Relaxed structures from a DFT study of the gas-phase protolysis CrO2Cl2 + H2O2 → CrO2(OOH)Cl + HCl

They can include metastable forms and fragments. Learned potentials proposed many of the starting structures.

A free molecule (1 Cl, 1 Cr, 1 H and 4 O atoms, singlet), relaxed in ωB97X-D3(BJ):
7
pbc="F F F"
Cr 0.201 -0.732 0.025
Cl -1.274 -1.41 1.387
O 1.454 -1.601 0.176
O -0.318 -0.821 -1.422
O 0.742 0.914 0.364
O -0.482 1.599 0.159
H -0.323 2.051 -0.689
